DFT results

InP, (Sn_In + V_In) complex, defect charge of -2 / r2SCAN / q_Bader(P) for one atom 4.4 Å from the defect center: -0.84 e / 2-atom average of the In net atomic charge (Bader) at 4.5 Å from the defect center: 0.79 e / 4-atom average of the In net atomic charge (Bader) at 5.4 Å from the defect center: 0.79 e / q_Bader(In) for one atom 6.1 Å from the defect center: 0.79 e